DD-RSH-CAM predicts that Y2ZnSnO6 (C2/m) has a strong optical absorption onset E_onset at 10 μm⁻¹ of 7.096 eV, an optical reflectivity at a wavelength of 589 nm of 9.392 %, a n at 589 nm of 1.884, an extinction coefficient κ (λ = 589 nm) of 0.000, a n at 193 nm of 2.228 and an extinction coefficient κ (λ = 193 nm) of 0.036.